Simulation summary

breaking of the Si-Si bond by HF in aqueous solution (SiGeSn modeled as the cluster Si(SiH3)(SnH3)(OH)-SiH3), associative attack at 1 molar etchant, with 3 more water molecules included explicitly; ωB97M-V/SMD//B3LYP-D4 (remark: this method missed its lab check; a structure keeps a stray imaginary mode); G(TS2) − G(separated reactants) for Si–Si breaking with 2 H transfers at 25 °C: 94.1 kJ mol⁻¹
aqueous-phase reaction Si(SiH3)(SnH3)(OH)-SiH3 + OH⁻ (Si–Si cleavage, SiGeSn cluster model), associative attack at 1 molar etchant, with 3 more water molecules included explicitly; PBE0-D3(BJ)/SMD//B3LYP-D4 (remark: this method missed its lab check; in ωB97M-V/SMD it lies below a neighboring minimum, so is no barrier from that side); ΔG‡ of TS2 (Si–Si scission, 25 °C) measured from the separated reactants: 25.7 kJ mol⁻¹
the aqueous cleavage of the Si-N bond of Si(OH)3-NHSiF3 (a cluster model of silicon nitride) by HF with H3O⁺, 3 further explicit waters, etchant at 1 mol/L, its parts already together, associative path; r2SCAN-D4/SMD//B3LYP-D4 (remark: this method missed its lab check; in ωB97M-V/SMD it lies below a neighboring minimum, so is no barrier from that side); TS2 free energy referenced to the free reactants (H-transfer step, T = 25 °C): 24.6 kJ mol⁻¹
the aqueous cleavage of the Ge-O bond of Ge(OH)3-OSiH3 (a cluster model of SiGe's oxide) by acid hydrolysis with H3O⁺, 3 further explicit waters, etchant at 1 mol/L, associative path; r2SCAN-D4/SMD//B3LYP-D4 (remark: this method missed its lab check; in ωB97M-V/SMD it lies below a neighboring minimum, so is no barrier from that side; probably too high, as the hydronium must stay beside the bond); TS2 free energy referenced to the free reactants (H-transfer step, T = 25 °C): 44.9 kJ mol⁻¹